DFT results

wurtzite GaN (space group P63mc), Fe on Ga's site next to S on N's site, charge +1, spin 5/2, about C3v symmetry, nucleus: Ga with 4 N at 1.93 to 1.96 Å, 2.92 Å from the atom with the most spin, mean of 3 alike | HSE06 (remark: the isotropic part lacks core polarization) | isotropic hf interaction constant a of ⁶⁹Ga 5.84 MHz | ⁶⁹Ga anisotropic hyperfine parameter b (A∥ = a + 2b) 1.04 MHz